{"formula": "hydroxylated bixbyite In2O3(111) surface with 3.4 bridging OH groups per nm²", "case": "surface In atom (bonded to 5 O, and to Cl of the adsorbate; 1.3 Å below the adsorbate-free surface's top heavy atom) beside reacted HCl (split into Cl (on In) and H (on O)), surface coverage 0.56 nm⁻²", "xc": "r2SCAN on r2SCAN+rVV10 geometries", "remark": "other products may be lower", "Bader charge of In (ground state) [e]": 1.91, "Bader charge of In (with the core hole, counting its charge) [e]": 2.33}
{"formula": "B- and P-doped silica glass with B:P:Si = 3:2:14 (simulated as Si28B6P4O75)", "case": "reaction B-O + HBr → B-Br + H-O of one molecule with one B-O bond, at the top of the reaction barrier for one typical bond of 1.35 Å, first shell of 3 O around the attacked B and 1 B + 1 Si around the departing O, whose bond angle is 142°", "xc": "r2SCAN+rVV10", "remark": "the glass is a bond-switching model; the highest of 2 saddles", "Bader charge of the attacked B [e]": 2.36, "Bader charge of the leaving O [e]": -1.52, "Bader charge of the molecule's Br [e]": -0.61, "Bader charge of the transferred H [e]": 0.62}
{"formula": "alpha-quartz SiO2", "sg": "P3221", "case": "Ge on Si's site next to a vacancy of O, net spin 1 μB at charge +1 and 0 μB at charge 0, in a metastable form at charge +1", "xc": "r2SCAN", "remark": "one charge is never the lowest (negative U); such energies were too low in their lab check", "vertical emission energy if radiative (electron capture at charge +1) [eV]": 4.15, "vertical photoionization energy (hole release from charge +1) [eV]": 2.46}
{"formula": "monoclinic hafnium(IV) oxide", "case": "C_O-Lu_Hf associate, charge 0, spin 1/2, on the O site with 3 Hf at a mean 2.08 Å, about C1 symmetry, nucleus: Hf with 7 O at 2.04 to 2.24 Å, 3.14 Å from the atom with the most spin", "xc": "PBEsol on HSE06 geometries", "net spin on the atom (in its Voronoi cell) [electrons]": 0.012}
{"formula": "NiSi", "sg": "Pnma", "case": "Ir on Si's site", "xc": "r2SCAN", "remark": "not checked against measurements", "solution energy (against bulk Ir and bulk Si) [eV]": 2.11}
{"formula": "TiO2 in the rutile structure with Ti partially replaced by Sr and Ta (1 and 2, respectively, in 16 formula units)", "case": "space group P1, lowest-energy configuration sampled, fully relaxed at zero pressure, a ≤ b in the parent rutile frame", "xc": "PBEsol", "remark": "not checked against measurements; the rutile cell can't hold a distortion that may lower it; undoped rutile TiO2 comes out much too soft; includes local shifts around the defects", "mean polar displacement of Ti along a [Å]": 0.059, "mean polar displacement of Ti along b [Å]": 0.038, "mean polar displacement of Ti along c [Å]": 0.070}
{"formula": "a single Pt adatom on Mo(211)", "xc": "r2SCAN+rVV10", "remark": "the slab's magnetism may be an artefact", "distance to the nearest Mo atom (at its lowest site) [Å]": 2.55, "height above the clean surface's outermost atom (at its lowest site) [Å]": 1.18, "Bader charge (at its lowest site) [e]": -0.97, "magnitude of its Hirshfeld spin moment (at its lowest site) [μB]": 0.00}
{"formula": "surface-hydroxylated (0001) α-Al2O3 (areal density of bridging OH = 15.3 nm⁻²)", "case": "surface O atom (bonded to 2 Al, and to Si of the adsorbate; level with the adsorbate-free surface's top heavy atom; one of 2 alike) beside the adsorbed product of the step O-H* + O-SiH(NMe2)2* → (O)2SiH(NMe2)* + HNMe2 (earlier: SiH(NMe2)3 binds at O-H and loses NMe2 as HNMe2), surface coverage 0.73 nm⁻²", "xc": "HSE06 ΔSCF on r2SCAN+rVV10 geometries", "remark": "its lab check passed, but had no case like this; the product may have lower forms", "core-level O 1s binding energy (from the vacuum level of the adsorbate-free surface, calibrated to one measured line) [eV]": 534.96, "core-level O 1s binding-energy shift (relative to the substrate's own line) [eV]": 0.80}
{"formula": "Cl at the Σ3 (112)[1-10] symmetric tilt grain boundary in bcc W", "case": "one solute atom per 0.74 nm²", "xc": "r2SCAN", "remark": "only its sign was checked against measurements", "Rice-Wang change in the work of separation per solute atom (negative if embrittling) (solute at its most stable site on either fracture surface) [eV]": -7.10, "change in the work of separation per area (solute at its most stable site on either fracture surface) [J/m²]": -1.54}
{"formula": "Si(111) with a monolayer of Cl in on-top sites (one per top-layer Si)", "case": "recoil ejection of Si from the surface, Si given 14.1 eV along the outward surface normal, 4 Si-Si bonds to the rest of the surface, Δz = 2.83 Å below the highest atom, 1.15 nm² cell, 0 K, single run", "xc": "r2SCAN molecular dynamics", "kinetic energy of the Si along the normal (at 5.56 fs) [eV]": 12.85, "kinetic energy of the Si along the normal (at 11.5 fs) [eV]": 11.01, "kinetic energy of the Si along the normal (at 16.82 fs) [eV]": 9.45, "kinetic energy of the Si along the normal (at 23.93 fs) [eV]": 6.99, "kinetic energy of the Si along the normal (at 32.14 fs) [eV]": 5.53, "kinetic energy of the Si along the normal (at 39.62 fs) [eV]": 4.97}
{"formula": "uncoated RuO2(110) substrate", "case": "ordered monolayer of the sulfonic acid C6H6O3S (R-SO3H → RSO3* + H*, R = phenyl, H* on a surface anion), packing density 3.4 molecules/nm², 2 per supercell", "xc": "optB88-vdW on rev-vdW-DF2 geometries", "remark": "this kind of calculation missed its lab check; r2SCAN+rVV10's magnetism here may be an artefact; such changes were mostly too negative; noisy by about 0.05 eV; without spin, though the layer may be magnetic", "change in work function on coating [eV]": -0.85}
{"formula": "cubic platinum dialuminide (PtAl2)", "sg": "Fm-3m, #225", "case": "bound I–vacancy pair, with the vacancy on the Al site,, 4 Pt and 6 Al around the I atom, energy to form the vacancy counted, I2 gas as the I source, removed Al placed in a pure Al reservoir", "xc": "RPBE on rescaled r2SCAN geometries", "remark": "not checked against measurements", "solution energy (without zero-point energy) [eV]": 3.10, "solution energy (with zero-point energy from r2SCAN) [eV]": 3.12}